First-principles data

* Mg-Sc-Cu-Ga compound MgScCu2Ga2 [P-3m1], (11-20)-oriented surface, 8.5 Å film: hybrid DFT (HSE06) work function 4.2 eV
* SrAl2Te4 [P4/nbm], (100) surface, 12.3 Å film: BLYP electron affinity 3.5 eV
* tin titanium oxide Sn2TiO4 [P42/mbc], hydrogen substituting for oxygen (next to 1 Sn and 2 Ti), 1 in 16: DFT (r2SCAN) lattice constant c 5.929 Å, mean distance from the doped site to its 3 nearest neighbours 2.158 Å, change in volume per atom 0.246 %
* La2Ag4ZnGa3 [P-4m2]: r2SCAN+SOC density of states within about 0.4 eV of the Fermi level 0.601 states/eV per atom
* Ni5SiSeS [Cmcm]: r2SCAN+D3(BJ) calculated band gap 0.0 eV
* Mn3Fe3Pt2Ni4 [P2/m], neutral Pt-on-Mn antisite (next to 4 Mn, 6 Ni and 2 Pt), 36-atom cell, from the pure elements: DFT-PBEsol defect formation energy -0.6 eV
* MgLaPdSi2 [I-4m2]: DFT (r2SCAN) volume 19 Å³/atom
* MgAuCu2 [I4/mmm]: DFT (r2SCAN) lattice constant a 3.858 Å, lattice constant c 7.720 Å, density 10.07 g/cm³, mean distance to the nearest neighbour 2.728 Å, shortest distance between two atoms 2.728 Å
* ytterbium rhodium arsenide Yb4Rh7As6 [Im-3m], neutral ytterbium vacancy, 34-atom cell: optPBE-vdW (remark: doubtful; 4f moments left out) net spin moment of the cell 0.000 μB
* strontium zinc tungsten oxide Sr2ZnWO6 [I4/m], (100)-oriented surface, 11.1 Å film: vdW-DF3-opt1 (remark: doubtful: it includes the strain energy of another functional's geometry) surface energy 1.3 J/m2
* Al3Ga2As3Sb2 [Imm2], (010)-oriented surface, 8.3 Å film: HLE17 calculated smallest direct gap 1.351 eV
* La2GeI2 [R-3m], freestanding sheet, 2 layers: r2SCAN+D3(BJ) cleavage energy 0.2 J/m2
* chromium manganese cobalt silicide CrMnCoSi [F-43m]: DFT-PBEsol (remark: doubtful) density of states within about 0.2 eV of the Fermi level 0.303 states/eV per atom, mean Fermi velocity 1.420 10⁵ m/s, spin polarisation near the Fermi level 66.92 %, shear modulus (Hill average) 104.8 GPa, Young's modulus (Hill average) 271.5 GPa, elastic constant C11 306.8 GPa
* PdRb2I2Br4 [I4/mmm], chlorine substituting for bromine, 1 in 16: DFT (r2SCAN) lattice constant a 8.389 Å, lattice constant c 8.909 Å, mean distance from the doped site to its nearest neighbour 2.338 Å, change in volume per atom -0.559 %
* strontium copper tin antimonide SrCu2SnSb2 [P-3m1], tellurium substituting for antimony, 1 in 8: DFT (r2SCAN) lattice constant a 4.457 Å, lattice constant c 8.719 Å, mean distance from the doped site to its 3 nearest neighbours 2.622 Å, change in volume per atom 0.729 %
* Ag-Al compound Ag8Al [I4/mmm]: PET-OMAD-S (machine-learned potential) volume 16 Å³/atom